Simulation summary

We ran r²SCAN on Heusler MnCo₂Ge (ε = +1.6% along [111], all other strain components zero) and found that its magnetic moment is 1.26 μB per atom. In experiments on unstrained MnCo2Ge (L21, Fm-3m), the saturation moment per atom is 1.28 μB (spontaneous magnetisation at 4.2 or 5 K).
We ran r²SCAN+rVV10 on Fe2Co (P-3m1) (+1.5% biaxial strain in the (0001) plane) and found that its magnetic moment is 2.43 μB per atom.